Calculated properties

Crystal  Symmetry  Case  experiment  Functional  Remark  Result
Cd3ZnSe2Te2  P3m1  -  -  HSE06+D4  -  calculated largest gap near EF 0.932 eV; calculated energy of the lowest unoccupied state relative to the highest occupied state 0.932 eV
BiMgN4SbZn  I-4m2, no. 119  -  -  MACE-MPA-0 (machine-learned potential)  doubtful: the cell and its end members may not have kept one structure  alloy formation enthalpy from the I-4m2 parent compounds Mg2BiSbN4 and Zn2BiSbN4 -8.802 meV per atom
Ga2Al3P4As  Cm  neutral Ga vacancy (next to 3 As and 1 P), 30-atom cell, from the pure elements  -  PET-OMat-S+D3(BJ) (machine-learned potential)  -  E_form 3.32 eV
ordered PbSe0.5Te0.5 (110)  P4mm, no. 99  12.7 Å film  -  HSE06@PBE  -  VBM depth below vacuum 4.78 eV
GaP  R-3m, no. 166  neutral native P interstitial (P_i), 28-atom cell  -  DFT (PBE)  doubtful  net spin magnetisation per cell 0.344 μB; max. atomic spin moment ms 0.052 μB
NaY2ScS4  C2/m  (010) surface, 5.8 Å film  -  vdW-DF-cx  doubtful: it includes the strain energy of another functional's geometry  specific surface energy 1.26 J/m2
corundum-type Ga2O3 (0001)  -  6.7 Å film  bulk Ga2O3 (α, corundum, R-3c): band gap 5.1 eV  HSE06@PBE  -  calculated bandgap 4.85 eV
B2Ru2Th (001)  Fddd, no. 70  5.0 Å film  -  DFT (PBEsol)  -  specific surface energy 2.43 J/m2
BrClCs2O6 (010)  Cm, no. 8  9.6 Å film  -  DFT (PBEsol)  -  CBM depth below vacuum 2.25 eV
MoSi6W2 (100)  C2/m, no. 12  11.7 Å film  -  RPBE  -  density of electronic states g(E) within roughly 0.2 eV on either side of the Fermi level 0.429 states/eV per atom
O6ReW  P4/mmm, no. 123  Ta dopant on a W site (Ta_W), 1 in 4  -  AM05  -  density of electronic states g(E) within roughly 0.4 eV on either side of the Fermi level 0.143 states/eV per atom
Nb3V (100)  Pmma, no. 51  8.0 Å film  -  DFT (PBEsol)  -  specific surface energy 2.55 J/m2
ordered Si0.5Ge0.5 (001)  Pmma, no. 51  16.6 Å film, hydrogen-capped  -  DFT (PBEsol)  -  VBM depth below vacuum 4.57 eV
MgPb4Se3Te2  Cm  -  -  DFT (PBE)  -  cell parameter a 13.89 angstrom; b 6.338 angstrom; c-axis lattice parameter 9.832 angstrom; ρ 7.289 g/cc; mean nearest-neighbour (NN) spacing 2.933 angstrom; β angle of the conventional unit cell 134.9 degrees
Mg2CdZn3O6  Cm  Ga substituting for Zn (site 3 of 3), 16.7% Ga  -  DFT (PBEsol)  -  cell parameter a 12.09 angstrom; b 3.301 angstrom; c-axis lattice parameter 7.828 angstrom; mean dopant-site bond length (CN = 4) 1.892 angstrom; change in average atomic volume 0.702 %
CTaV  P-3m1, no. 164  Zr dopant on a vanadium site (Zr_V), 1 in 8  -  r2SCAN meta-GGA  -  density of electronic states g(E) within roughly 0.4 eV on either side of the Fermi level 0.437 states/eV per atom